Calculated properties

MgHfN2 (space group No. 141), temperature: 300 by DFT (PBEsol) -> average lattice thermal conductivity of the isotopically pure crystal at 300 K (BTE, PBEsol) 15.76 W/(m·K), τ_4ph⁻¹/τ_tot⁻¹ of heat-carrying modes (300 K, BTE, PBEsol) 10.2 %, Λ50 (PBEsol phonon BTE, 300 K) 227.6 nm